α-Al2O3 (0001) (hydroxylated, bridging OH: 15.3 nm⁻²), Ru atom (in C5H5Ru; bonded to 5 C, and to 3 O of the surface) of the adsorbed product of the step O-H* + RuCp2 → O-Ru(C5H5)* + CpH, coverage 0.73 per nm²
functional: r2SCAN ΔSCF on r2SCAN+rVV10 geometries
remark: its lab check passed, but had no case like this; its calibration, in a metal, may not carry over; the product may have lower forms; less sure for a transition metal in a compound
core-level Ru 3d5/2 binding energy (from the vacuum level of the adsorbate-free surface, calibrated to one measured line): 284.46 eV